| Compound | Symmetry | System | experimental value | Method | Result |
|---|---|---|---|---|---|
| Sb2Se2Te | R-3m | at 1.5 GPa | Sb2Se2Te (tetradymite type, R-3m) at ambient pressure: a = 4.115 Å | r2SCAN+D3(BJ) | cell length a 4.081 Å; c-axis lattice parameter 28.77 Å; density 6.351 g/cm^3; average nearest-neighbor distance ⟨d_NN⟩ 2.859 Å; shortest Te nearest-neighbour distance 3.117 Å; longest Te–neighbour distance in the first coordination sphere 3.117 Å |
| WNbS2Se2 | P-6m2 | - | - | rVV10 | electronic density of states near the Fermi level (within about 0.2 eV) 0.482 states/eV per atom |
| CsH2N | P21/m | - | CsH2N (tetragonal, P4/nmm): density = 3.7 g/cm³ (298 K) | PBEsol | density 3.600 g/cm^3; average nearest-neighbor distance ⟨d_NN⟩ 1.540 Å; cell length a 5.098 Å; length of lattice vector b 4.178 Å; c-axis lattice parameter 6.602 Å; β (conventional cell) 102.3 degrees |
| RhNaRb2F6 | Fm-3m | - | a = 8.492 Å (elpasolite, powder), density = 4.42 g/cm³ (elpasolite, powder) | HSE06 | cell length a 8.547 Å; density 4.371 g/cm^3; average nearest-neighbor distance ⟨d_NN⟩ 2.220 Å |